Computed values

When a cubic HfO2(110)/monoclinic ZnWO4(110) junction is calculated with r2SCAN+rVV10, the work of separation is 3.08 J/m², the shortest distance across is 1.96 Å and the interface dipole is -2.26 eV. We ran r2SCAN+rVV10 on the interface between Ir(001) and ThO2(111) (remark: this method failed a lab check: a work of adhesion's change between two substrates) and found that its work of separation is 1.65 J/m², its work of adhesion (at most twice the metal's surface energy) is 1.65 J/m² and its contact angle is 122 degrees.